Calculated properties

- methylated amorphous SiO2 with 2.8 Si-CH3/nm² and 1.4 OH/nm² (model of SiOCH), tricarbonyl(trimethylenemethane)ruthenium adsorbed on a full inhibitor layer of butanoic acid (bound by nPrCOOH + OH* → C4H7O2* + H2O; 0.7 per nm²), 1.45 nm² periodic slab model: transition-state theory on optB88-vdW//r2SCAN+rVV10 (remark: not checked against measurements; one patch of a glass that a learned potential made; the slab may have a lower form; with estimated vibrations) log10 of the rate constant for non-dissociative desorption in s⁻¹ at 150 °C 10.2, log10 of the rate constant for non-dissociative desorption in s⁻¹ at 250 °C 11.6, log10 of the rate constant for non-dissociative desorption in s⁻¹ at 350 °C 12.5